1. TaW$_{8}$ in I4/mmm: OFR2 (remark: doubtful: it includes the strain energy of another functional's geometry) formation energy -0.05 eV per atom
2. LaNiAl in C2/m: r²SCAN+rVV10 formation energy -0.52 eV per atom
3. Pb4Si7C in P3m1: DFT-LDA (remark: doubtful: it includes the strain energy of another functional's geometry) formation energy 0.68 eV per atom
4. Sr$_{2}$Pt$_{3}$LiBi$_{4}$ in P$\bar{4}$m2: HSE formation energy -0.70 eV per atom
5. VS in Fm$\bar{3}$m: SevenNet-0 (machine-learned potential) (remark: not the ground state) formation energy -0.58 eV per atom [measured: VS (phase not stated): formation enthalpy -188 kJ/mol, or -0.974 eV/atom (298 K)]
6. K$_{2}$SCl$_{4}$I$_{2}$ in I4/mmm: DFT-LDA formation energy -1.14 eV per atom
7. Hf2TaGe6 in C222: r²SCAN formation energy -0.35 eV per atom
8. InAl$_{2}$GaSb$_{3}$As in Pm: PET-OMat-S (machine-learned potential) formation energy -0.15 eV per atom
9. Ta$_{3}$CrW$_{2}$C$_{3}$ in P3m1: SCAN (remark: doubtful: it includes the strain energy of another functional's geometry) formation energy -0.28 eV per atom
10. PuSi in F$\bar{4}$3m: r²SCAN (remark: not the ground state) formation energy 0.69 eV per atom
11. BaCdGeS$_{4}$ in P2$_{1}$/m: PET-OMAD-S (machine-learned potential) formation energy -0.95 eV per atom
12. Na$_{5}$H$_{4}$F in R$\bar{3}$m: GGA-PBEsol formation energy -0.71 eV per atom
13. Ca$_{6}$Sc$_{2}$O in Fm$\bar{3}$m: HSE formation energy -0.38 eV per atom
14. Pb$_{4}$HfZr$_{3}$S$_{12}$ in Pm: r²SCAN formation energy -1.37 eV per atom
15. Ti$_{3}$Ni$_{3}$Si$_{2}$Ge in P$\bar{6}$: HSE (remark: doubtful: it includes the strain energy of another functional's geometry) formation energy -0.79 eV per atom
16. VI$_{3}$ in C2/m: MS2 (remark: doubtful: it includes the strain energy of another functional's geometry) formation energy -0.80 eV per atom [measured: VI3 (phase not stated): formation enthalpy -64.7 kcal/mol (298 K)]
17. CaMg$_{2}$S$_{3}$ in C2/m: HSE formation energy -1.81 eV per atom
18. FeIrPtGa in F-43m: r²SCAN formation energy -0.33 eV per atom
19. Ni4In2Sn in R-3m: r²SCAN (remark: doubtful: it includes the strain energy of another functional's geometry) formation energy 0.21 eV per atom
20. AgZn2GaS4 in Aem2: GGA-PBEsol formation energy -0.64 eV per atom
21. WC in P4/nmm: r²SCAN-L formation energy 0.22 eV per atom [measured: WC (P-6m2): formation enthalpy -41 kJ/mol (298 K)]
22. InGa$_{2}$AlSb$_{4}$ in Aem2: r²SCAN formation energy -0.23 eV per atom
23. BaSnScNbO$_{6}$ in R3m: r²SCAN formation energy -2.96 eV per atom
24. CoNi$_{2}$Ag$_{3}$In$_{6}$ in Pm: SevenNet-0 (machine-learned potential) formation energy -0.02 eV per atom